Computed values

Formula & Symmetry & Theory & Remark & Energy relative to the composition-weighted average of CsGaCl$_3$ and CsGaBr$_3$ in their P-1 forms [meV/atom] \\
\hline
Br1 Cl5 Cs2 Ga2 & P1 & DFT-HSE06 & doubtful: it includes the strain energy of another functional's geometry & 2.815 \\